Task: estimate the r²SCAN result for the (11-20) face of Sc2AsS (R-3m) (7.5 Å thick).
Answer: D(E) averaged from about 0.2 eV below to about 0.2 eV above EF 0.560 states/eV per atom

Q: What does HSE12 give for a 2D sheet of TaZr3S8 (R-3m) (3-layer)?
A: The D(E) averaged from about 0.2 eV below to about 0.2 eV above EF is 0.288 states/eV per atom.

Q: What does N12 give for Zn5Pd4Hf (P4/mmm)?
A: The D(E) averaged from about 0.2 eV below to about 0.2 eV above EF is 0.410 states/eV per atom.

Task: estimate the r²SCAN result for the (101) face of Sn4AuIr (P4/mmm) (15.0 Å thick).
Answer: D(E) averaged from about 0.2 eV below to about 0.2 eV above EF 0.378 states/eV per atom

Q: What does r²SCAN+D3(BJ)-ATM give for the (11-20) surface of YScAsTe (R3m) (8.0 Å film)?
A: The D(E) averaged from about 0.2 eV below to about 0.2 eV above EF is 0.456 states/eV per atom.

Q: What does HSE03 give for AlAg4Au (Cmmm)?
A: The D(E) averaged from about 0.2 eV below to about 0.2 eV above EF is 0.242 states/eV per atom.

Task: estimate the HSE result for the (0001) face of Ni3Sn-type AlLa3 (5.4 Å thick).
Answer: D(E) averaged from about 0.2 eV below to about 0.2 eV above EF 1.109 states/eV per atom

Q: What does r²SCAN give for the (010) face of In3ZrHf2 (Cmmm) (6.6 Å thick)?
A: The D(E) averaged from about 0.2 eV below to about 0.2 eV above EF is 0.999 states/eV per atom.

Q: What does r²SCAN give for ZnRh2Ta (I4/mmm)?
A: The D(E) averaged from about 0.2 eV below to about 0.2 eV above EF is 0.294 states/eV per atom and the mean Fermi speed is 6.685 10⁵ m/s.

Q: What does optPBE-vdW give for the (001) surface of Nb3MoRu (Cmcm) (9.0 Å film)?
A: The D(E) averaged from about 0.2 eV below to about 0.2 eV above EF is 0.828 states/eV per atom.

Q: What does vdW-DF2 give for the (101) surface of rutile MoO2 (P42/mnm) (7.8 Å film)?
A: The D(E) averaged from about 0.2 eV below to about 0.2 eV above EF is 0.553 states/eV per atom, the spin polarization near the Fermi level is 24.09 % and the largest on-site spin moment is 0.813 μB.

Task: estimate the r²SCAN result for the (100) face of Ga2Zn2Sc (I4/mmm) (7.8 Å thick) (remark: doubtful).
Answer: D(E) averaged from about 0.2 eV below to about 0.2 eV above EF 0.583 states/eV per atom